Q: What does r2SCAN give for the monoclinic NiAu₂Sn₄ (0 0 1) surface (#12) (17.3 Å film)?
A: The work function is 4.6 eV.

Task: estimate the r2SCAN+rVV10 result for the orthorhombic Pd₂In (0 0 1) surface (#62) (4.1 Å film).
Answer: work function 4.5 eV

Q: What does rVV10 give for a sheet of NiSe (P-3m1) (1 layer)?
A: The work function is 4.9 eV.

Q: What does r2SCAN+D3(BJ) give for the hexagonal TaRh₃ (0001) surface (#194) (6.6 Å film)?
A: The work function is 5.0 eV.

Task: estimate the HISS+SOC result for the (101) surface of TaRh (P4/mmm) (4.6 Å film).
Answer: work function 4.6 eV

Task: estimate the mBEEF result for a slab model of the (100) surface of HfRhPtIn (about 8 Å thick, with Pb for the outermost In).
Answer: work function 4.4 eV

Task: estimate the HISS result for the orthorhombic Au₅Ag₆Ga (0 0 1) surface (#71) (11.9 Å film).
Answer: work function 4.6 eV

Task: estimate the r2SCAN result for the orthorhombic CaScHf₂N₄ (1 1 0) surface (#74) (4.6 Å film).
Answer: work function 2.5 eV

Q: What does PBEsol give for the tetragonal WRh₂ (0 0 1) surface (#141) (11.5 Å film)?
A: The work function is 5.0 eV.

Q: What does r2SCAN give for the tetragonal MgSc₅Ni₄ (1 1 0) surface (#123) (4.5 Å film)?
A: The work function is 3.3 eV.

Q: What does HISS give for the tetragonal RuPtNiAl₃ (1 1 0) surface (#99) (6.4 Å film) (remark: doubtful)?
A: The work function is 5.0 eV.

Task: estimate the rev-vdW-DF2 result for a 2D slab of orthorhombic WVS₄ (#51) (2 layers).
Answer: work function 6.1 eV

Q: What does HSE06 give for the tetragonal SrIr₂As₂ (1 0 0) surface (#139) (6.1 Å film)?
A: The work function is 4.2 eV.

Q: What does r2SCAN give for the cubic CmAs (0 0 1) surface (#225) (14.5 Å film)?
A: The work function is 3.9 eV.

Q: What does rVV10 give for a 2D slab of monoclinic MnV₂S₆ (#12) (1 layer) (remark: doubtful)?
A: The work function is 5.7 eV.

Task: estimate the PBEsol result for the monoclinic Fe₄ZnGa (1 1 0) surface (#12) (14.0 Å film).
Answer: work function 4.2 eV

Q: What does LDA give for the monoclinic ZrTi₄Ir (1 0 0) surface (#12) (16.1 Å film)?
A: The work function is 3.7 eV.

Task: estimate the PBEsol result for the trigonal Co₂AuCuSn₄ (101̄0) surface (#164) (7.0 Å film).
Answer: work function 4.3 eV

Task: estimate the mBEEF result for the tetragonal HfZr₂Zn₃ (1 0 1) surface (#123) (12.4 Å film).
Answer: work function 3.9 eV

Task: estimate the r2SCAN result for the orthorhombic LaScC (0 1 0) surface (#59) (9.2 Å film).
Answer: work function 2.7 eV

Q: What does r2SCAN+rVV10 give for the rhombohedral TaNi₃ (0001) surface (#166) (6.4 Å film)?
A: The work function is 5.1 eV.

Q: What does r2SCAN give for the tetragonal Ti₂V₂Ir (1 1 0) surface (#139) (4.3 Å film)?
A: The work function is 4.3 eV.

Q: What does r2SCAN give for the trigonal EuCd₂Sb₂ (0001) surface (#164) (14.9 Å film)?
A: The work function is 3.7 eV.

Task: estimate the r2SCAN result for the orthorhombic Ag₂CuSn (1 0 0) surface (#59) (9.2 Å film).
Answer: work function 4.5 eV

Task: estimate the PBEsol result for the tetragonal WPtAu (1 0 0) surface (#129) (4.2 Å film).
Answer: work function 4.9 eV

Task: estimate the HSE06 result for the tetragonal Au₂Cu (0 0 1) surface (#139) (11.0 Å film).
Answer: work function 4.9 eV

Task: estimate the PBEsol result for a slab model of the (110) surface of Zr₂NbAg (about 7 Å thick, with Au for the outermost Ag).
Answer: work function 4.2 eV

Task: estimate the PBEsol result for a slab model of the (110) surface of MgPtIn (about 11 Å thick).
Answer: work function 4.1 eV

Task: estimate the N12 result for the tetragonal TaNbIn (1 0 0) surface (#107) (5.2 Å film).
Answer: work function 3.2 eV

Task: estimate the r2SCAN result for a (101) film of Nb5Al3 (about 11 Å thick, with Ta for the outermost Nb).
Answer: work function 4.4 eV

Task: estimate the r2SCAN result for the hexagonal Y₃NiGa₃Sn₂ (101̄0) surface (#189) (12.4 Å film).
Answer: work function 3.4 eV

Task: estimate the HSEsol+SOC result for a slab model of the (100) surface of SnTe₅ (about 11 Å thick).
Answer: work function 5.2 eV